First-principles data

- copper adatom on graphene: GGA-PBEsol (remark: the same calculation in r2SCAN+rVV10 missed its lab check on metal adatoms) adatom binding energy relative to the free atom (negative = bound) -0.549 eV
- TiB in Pnma, r2SCAN structure, axes b < c < a: GGA-PBEsol G/A (ballistic) across (111) 0.854 ×10¹⁵ S/m²
- cobalt monosilicide in P2<sub>1</sub>3, 0.2 at% Si above stoichiometry: r²SCAN + transition-state theory with r²SCAN vibrations (remark: this method missed its lab check on diffusion in compounds; a lower path may exist) diffusion activation energy Q of Si for net transport, not tracer diffusion, at 300 °C 3.56 eV, ΔV* for Si diffusion (net transport, not tracer) 2.04 atomic volumes
- α-cristobalite SiO<sub>2</sub>(101) surface with 4.9 single silanol groups per nm², band of the Si-O stretch of OH bonded to Si (mixed with the motion of the slab's own bonds; one mode per cell) at the reacting site after the step O-HfCl3* + H2S → O-HfCl2(SH)* + HCl (earlier: HfCl4 binds at O-H and loses Cl as HCl), slab model with a cell area of 1.6 nm²: rev-vdW-DF2 (remark: the product may have lower forms) ⟨d⟩ of the stretching bonds 1.628 Å
- fluorinated wurtzite ZnO(10-10), with 11.9 F per nm², ligand transfer F* + B(CH3)3 → CH3* + BF(CH3)2, which hands CH3 to a top Zn atom (originally bonded to 4 F and 1 O), 1.34 nm² cell: transition-state theory on rev-vdW-DF2//r²SCAN+rVV10 (remark: r2SCAN+rVV10 missed its lab check on barriers; the surface is metastable, as it has a lower form) log10 of the first-order rate constant in s⁻¹ for reaction of the adsorbed reactant at 150 °C 5.8, log10 of the first-order rate constant in s⁻¹ for reaction of the adsorbed reactant at 250 °C 7.1, log10 of the first-order rate constant in s⁻¹ for reaction of the adsorbed reactant at 350 °C 8.1
- parallel bilayer of GaSe-type AlS on H-MoTe2 in AbA BccB stacking, stacking notation starts at the bottom, capitals mark anions, common in-plane lattice imposed on the layers: LDA (remark: not checked against measurements) vertical distance between the nearest atomic planes of adjacent layers 3.218 Å, electrostatic potential of the top vacuum region relative to the bottom one 55.4 mV, interlayer shear mode (SM) frequency for rigid layers 20.5 1/cm, wavenumber of the rigid-layer breathing mode 33.1 1/cm
- reaction TiF<sub>4</sub>* + H* → TiF<sub>3</sub>* + HF* on Al-terminated γ-TiAl(110): r²SCAN+rVV10//rev-vdW-DF2 (remark: this method puts whole depositions too far uphill; the energy of spin polarization is rev-vdW-DF2's; the slab's lower magnetic state isn't used) reaction energy with each species adsorbed separately 2.87 eV
- amorphous Al2O3 with 7.2 OH per nm², reaction O-H* + Mo(NMe2)4 → O-Mo(NMe2)3* + HNMe2 (Mo(NMe2)4 = tetrakis(dimethylamido)molybdenum) at a full inhibitor layer of bis(dimethylamino)dimethylsilane (bound by SiMe2(NMe2)2 + H* → SiC4H12N* + C2H7N; 1.8 per nm²), less one molecule per cell,, 1.11 nm² cell, gas at 10 Pa: transition-state theory on r²SCAN+rVV10 (remark: not checked against measurements; an unconfirmed saddle; one patch of a glass that a learned potential made; the slab has a lower form; with estimated vibrations) lg(k<sub>rev</sub>/s⁻¹), T = 250 °C 5.3, lg of the reactive collision probability at the surface at 250 °C -2.0
- gas-phase dissociative ionization e⁻ + SiMe(OMe)3 → Si(OMe)3⁺ + CH3 + 2 e⁻: r²SCAN-D4//ωB97X-D3(BJ) (remark: not checked against measurements) thermodynamic threshold (T = 0 K) 10.02 eV
- α-titanium, lattice vacancy: GGA-PBEsol (remark: this method missed its lab check) formation energy change ΔE<sub>form</sub> for a -1.5% hydrostatic change in cell volume -81 meV, formation energy change ΔE<sub>form</sub> for a +1.5% hydrostatic change in cell volume 72 meV, formation energy shift under -2% in-plane biaxial strain on (001) -105 meV, formation energy shift under +2% in-plane biaxial strain on (001) 33 meV, formation energy change ΔE<sub>form</sub> (uniaxial stress ∥ [100], -1% strain) -8 meV, formation energy change ΔE<sub>form</sub> (uniaxial stress ∥ [100], +1% strain) 13 meV
- a-InGaZnO<sub>4</sub> (6.9 OH/nm²), O atom (in AlClHO; bonded to H and Al, and to Zn of the surface) of the adsorbed product of the step O-AlCl2* + H2O → O-AlCl(OH)* + HCl (earlier: AlCl3 monomer binds at O-H and loses Cl as HCl), surface coverage 0.86 nm⁻²: HSE06 ΔSCF on r²SCAN+rVV10 geometries (remark: not checked against measurements; one small patch, and a learned potential made the glass; the surface is metastable, as it has a lower form; the product may have lower forms) O 1s XPS peak shift in binding energy, referenced to O with 2 bonded H neighbours in H<sub>2</sub>O vapour -3.25 eV
- CH<sub>4</sub> adsorbed on bare θ-TaN(0001), ending in Ta, undissociated, 1.12 molecules/nm²: r²SCAN+rVV10 (remark: the surface is metastable, as it has a lower form) d<sub>min</sub>(H_ads···Ta_surf), nonbonded 3.14 Å, largest change in d(C–H) from the free to the adsorbed molecule 0.004 Å
- In-Zn-O in the amorphous phase (In:Zn at. ratio 1:3), O atom (bonded to 1 In and 3 Zn; 2.56 Å from the defect) at interstitial H (charge +1; as a hydroxyl; nearest metals Zn at 2.2 Å, Zn at 2.3 Å, In at 2.7 Å, In at 2.8 Å and Zn at 2.9 Å): HSE06 on r²SCAN geometries (remark: such values missed their lab check; a learned potential made the glass) ¹⁷O QCC (C_Q) -3.05 MHz
- CNH<sub>2</sub>(ads) → CNH(ads) + H(ads) on TiN(100) with mixed N/Ti termination: rev-vdW-DF2 TS N···H distance (bond cleavage) 1.36 Å, imaginary frequency of the transition state (magnitude, rigid slab) 1466 1/cm, Bader charge on the adsorbate in the transition state (net) 0.02 e, change in forward activation energy on including zero-point energy -0.16 eV
- Si(100)-(2×1) slab fully H-capped at the dimers, one H per dimer atom, etch step (*Si)2(*SiH)SiF + HF(g) + HF(g) → (*Si)2SiF2 + *SiH2 + HF(g) (HF breaking the Si-Si dimer bond, with a second HF as the proton's relay), in-plane supercell area: 1.18 nm2: HSE06-D3(BJ)//r²SCAN+rVV10 (remark: not checked against measurements) combined adsorption energy of the two reactant molecules before reaction (negative = exothermic) -0.63 eV, lowest reaction energy found among the sites, separated reactants to separated products -1.38 eV
- C-doped Si (Fd-3m, 9.2×10²⁰ cm⁻³, 1.85 at.% substitutional C), periodic dopants in the neutral charge state, lattice vectors of the r2SCAN-relaxed undoped host, spin-orbit effects omitted: LAK on r²SCAN geometries (remark: not checked against measurements) ΔE<sub>VBM</sub> (doped minus undoped, host cores aligned) 0.007 eV, band-unfolding weight of the VBM state 97 %, C-projected weight of the valence-band edge 1.3 %, change in CBM energy due to doping, with the host atom cores as reference -0.013 eV, Bloch spectral weight of the CB edge 88 %, C character at the bottom of the conduction band 3.9 %
- the reaction Al(N(CH3)2)3Cl* → Al(N(CH3)2)2Cl* + N(CH3)2* on Al-terminated Al3Ti(110): RPBE//rev-vdW-DF2 activation energy from the adsorbed reactant 0.44 eV
- isolated neutral F–Sn atom pair, energies in the center-of-mass system, collision at zero impact parameter, lowest state found: scalar-relativistic Hartree-Fock (remark: not checked against measurements) minimum internuclear distance at a collision energy of 1 eV 1.522 Å, minimum internuclear distance at a collision energy of 3 eV 1.467 Å, minimum internuclear distance at a collision energy of 10 eV 1.343 Å, minimum internuclear distance at a collision energy of 30 eV 1.176 Å, minimum internuclear distance at a collision energy of 100 eV 0.941 Å, minimum internuclear distance at a collision energy of 300 eV 0.701 Å
- adlayer of Cp on Mo(110), periodic surface cell of 1.12 square nanometres: rev-vdW-DF2 WF at 3.6 per nm² 3.58 eV, mean Bader charge per adsorbate at 3.6 per nm² -1.05 e
- the reaction TaBr5* + AlH2* → TaBr4* + AlH2Br* on Al-terminated Al3Ta(110): RPBE//rev-vdW-DF2 (remark: this method puts whole depositions too far uphill) reaction energy with each species adsorbed separately -1.68 eV
- O vacancy with added F near the interface of orthorhombic Hf0.5Zr0.5O2(100) on amorphous SiO2, offset 0.7 Å from interface no. 1 toward the interior of the orthorhombic Hf<sub>0.5</sub>Zr<sub>0.5</sub>O<sub>2</sub>: HSE06 (remark: one site in one model; not checked against measurements) passivation reaction energy (negative if exothermic) exchanging atoms with F2 molecules (Fermi level at mid-gap of orthorhombic Hf0.5Zr0.5O2) -4.39 eV, passivation reaction energy (negative if exothermic) from HF, releasing 1/2 H2 (Fermi level at mid-gap of orthorhombic Hf0.5Zr0.5O2) -1.49 eV
- the gas-phase ligand exchange RhCl(PF3)2 + AlI3 → RhI(PF3)2 + AlClI2: ωB97M-V//ωB97X-D3(BJ) (remark: not checked against measurements) ΔH of reaction at 298 K -44.2 kJ/mol, Gibbs free energy change for the reaction at 100 °C and 1 bar -46.4 kJ/mol, Gibbs free energy change for the reaction at 200 °C and 1 bar -47.1 kJ/mol, Gibbs free energy change for the reaction at 300 °C and 1 bar -47.9 kJ/mol, Gibbs free energy change for the reaction at 400 °C and 1 bar -48.7 kJ/mol
- Pd<sub>3</sub>Ca<sub>2</sub>Ge in R-3m: r²SCAN + SOC (remark: not checked against measurements) total EPC strength λ 0.195, transport electron-phonon coupling constant λ<sub>tr</sub> along a 0.191, transport electron-phonon coupling constant λ<sub>tr</sub> along c 0.216, ω<sub>log</sub> 13.4 meV
- amorphous In-Ga oxide (In:Ga = 1:2), In atom (bonded to 5 O and 1 H; to 6 O without the defect; 1.87 Å from the defect) at interstitial H (charge -1; as H on metal; nearest metals Ga at 1.8 Å, In at 1.9 Å, In at 2.7 Å, Ga at 2.9 Å and Ga at 3.4 Å): r²SCAN (remark: not checked against measurements; a learned potential made the glass; usually not the lowest form at this charge; without the cell's charged background, about 0.2 eV higher per unit of positive charge; with the core hole its sign may differ) initial-state In 1s core-level shift (CLS) from the mean In binding energy in the defect-free film 0.46 eV, In 1s binding energy shift in the initial-state approximation, relative to the same atom without the defect -0.06 eV